crystal	case	theory	remark	stable net charge for EF anywhere between Ev and Ec of bixbyite In2O3 [e]
oxygen vacancy complexed with sulfur in the vicinity of the interface of amorphous Al2O3 with bixbyite-type In2O3(001)	0.0 Å inside the bixbyite In2O3 layer, measured from interface 1	HISS	one site in one model; shallow levels aren't counted	0.00